compound & case & method & remark & result \\
\hline
wurtzite aluminum nitride & N$_{\mathrm{i}}$, charge -2, spin 1/2, about Cs symmetry, nucleus: Al with 5 N at 1.92 to 2.06 Å, 1.97 Å from the atom with the most spin & r2SCAN on HSE06 geometries & this charge is never the stable one; the sign means little, as η is near 1 & ²⁷Al nuclear quadrupole coupling constant (NQCC) 0.79 MHz \\
corundum (aluminum oxide) & H$_{\mathrm{i}}$-C$_{\mathrm{Al}}$ pair, charge -1, spin 1/2, about C1 symmetry, nucleus: Al with 6 O at 1.77 to 2.04 Å, 2.79 Å from the atom with the most spin & DD-PBE0 on HSE06 geometries & this charge is never the stable one & ²⁷Al nuclear quadrupole coupling constant (NQCC) -5.82 MHz; Voronoi spin population of the atom 0.009 electrons \\